DFT results

Formula & Space group & Case & Functional & Remark & Substitution energy E_sub [eV] \\
\hline
orthorhombic CaPbSr & Pnma & substitutional In on the Pb site, 1/8 substitution & r2SCAN+rVV10 & doubtful: it includes the strain energy of another functional's geometry & 1.14 \\
monoclinic OSe2VY & C2/m & substitutional La on the Y site, 1/6 substitution & DFT-PBEsol & - & -0.20 \\
Mg3BN3 & P63/mmc & Cr substituting for Mg (4-fold site), 1 in 18 & DFT (r2SCAN) & - & 2.34 \\
monoclinic CN3NbW3 & Cm & substitutional Sb on the W site (next to 1 C and 5 N), 1/9 substitution & PET-OMAD-S (machine-learned potential) & - & 3.68 \\